First-principles data

At the optB88-vdW//rev-vdW-DF2 level, CH₂CCHC(ads) → CH₂C(ads) + CHC(ads) on N-covered Ir(111), initial N coverage 3.9 atoms nm⁻² (cell cross-section 1.03 nm^2) (remark: not checked against measurements) shows a reaction energy for separately adsorbed reactants and products of 0.46 eV. According to optB88-vdW//rev-vdW-DF2, the reaction Cu(hfac)2* → Cu(CF3C(O)CC(CF3)O)(hfac)* + H* on Al/Cu-terminated θ-CuAl2(101) (hfac: hexafluoroacetylacetonate) (remark: this method puts whole depositions too far uphill; a bond is so stretched that an adsorbate may be little more than its pieces; the surface itself rearranges) has a reaction energy for separately adsorbed reactants and products of 0.53 eV. At the r2SCAN+rVV10//rev-vdW-DF2 level, the reaction CH3C* → CH2C* + H* on Al-terminated Ni2Al3(10-11) (remark: not checked against measurements) shows a reaction energy for separately adsorbed reactants and products of 0.32 eV. According to RPBE//rev-vdW-DF2, CH₃CH₂CH₂CH₂(ads) → CH₃CH₂CH₂CH(ads) + H(ads) on HfSi(210) (Si termination, b < c < a setting) (remark: not checked against measurements) has a reaction energy for separately adsorbed reactants and products of -0.19 eV. According to r2SCAN+rVV10, the reaction Ti(NMe2)3* → Ti(NMe2)2* + NMe2* (further dissociation; following Ti(NMe2)4 → Ti(NMe2)3* + NMe2*; the grafted Ti is bonded to three Co of the surface) on Co(0001) clean surface (periodic surface cell, 0.84 nm²) (remark: not checked against measurements) has a ΔE_rxn of 1.09 eV and an energy of reaction to the product, lowest-energy site found of 0.71 eV. At the rev-vdW-DF2 level, the reaction cyclo[CH(SiI3)CHCHCHCH]* → (Cp)* + SiI3* on Mo/Si-terminated tetragonal MoSi2(110) (remark: not checked against measurements) shows a reaction energy for separately adsorbed reactants and products of -0.94 eV. According to RPBE//rev-vdW-DF2, the surface reaction CH₃C_ads → CH₂C_ads + H_ads on NiSi(010) terminated by both Ni and Si atoms (axis convention b < a < c) (remark: not checked against measurements) has a reaction energy for separately adsorbed reactants and products of -0.02 eV. At the r2SCAN+rVV10//rev-vdW-DF2 level, N₂H₄* → NH₂NH* + H* on ethylbenzene-precovered Mo(321) (1.2 molecules/nm²) (1.67 nm² cell, PhEt: ethylbenzene) (remark: not checked against measurements) shows a reaction energy for separately adsorbed reactants and products of -1.38 eV. At the optB88-vdW//rev-vdW-DF2 level, the reaction HCOOH* → HCOO* + H* on Rh(111) precovered with 1.3 hfac per nm² (1.57 nm² cell, hfac: hexafluoroacetylacetonate) (remark: not checked against measurements) shows a reaction energy for separately adsorbed reactants and products of -0.55 eV. According to rev-vdW-DF2, the splitting of CHCCHCC* into CHCC* and CHC* on the NiAl(100) surface with aluminum as the outermost layer (remark: not checked against measurements) has a reaction energy for separately adsorbed reactants and products of -0.02 eV. At the optB88-vdW//rev-vdW-DF2 level, HCHO* → HCO* + H* on ethylbenzene-precovered Ru(0001) (1.3 molecules/nm²) (1.59 nm² cell, PhEt: ethylbenzene) (remark: not checked against measurements; an adsorbed state may be short-lived) shows a reaction energy for separately adsorbed reactants and products of -0.47 eV. At the HSE06-D3(BJ)//r2SCAN+rVV10 level, the reaction Ti(NMe2)4 → Ti(NMe2)3* + NMe2* (dissociative adsorption) on bare β-Si3N4(0001) (slab area 1.50 nm² per cell) (remark: not checked against measurements; other bonds change too) shows a reaction energy ΔE (separated reactants → product) of -7.37 eV. According to HSE06-D3(BJ)//r2SCAN+rVV10, the etch step (*Si)2SiH2 → the surface without it + SiH2(g) (SiH2 leaving; once the site has reacted with 1 H2) on hydrogen-passivated Si₀.₅Ge₀.₅(100)-2×1 surface with a single H bonded to every dimer atom (scission of the 2.35 Å bond at the Si center initially coordinated by H (1.49 Å), H (1.49 Å), Si (2.35 Å) and Si (2.35 Å), 1.22 nm² cell) (remark: r2SCAN+rVV10 missed its lab check on desorption; one random arrangement of the alloy) has a reaction energy for infinitely separated products of 5.02 eV. According to rev-vdW-DF2, the reaction Al(N(CH3)2)I* → AlI* + N(CH3)2* on Al/Cu-terminated η2-CuAl(001) (axes b < c < a) (remark: this method puts whole depositions too far uphill) has a reaction energy for separately adsorbed reactants and products of 0.50 eV.